First-principles data

Within PBEsol, random substitution of iridium by tin in iridium [No. 225] (c = 5.8/100 per lattice site) is found to have a typical Sn–Sn NN distance of 3.52 Å, a typical interatomic distance from tin to the closest iridium atom of 2.71 Å and a typical Ir–Ir NN distance of 2.68 Å.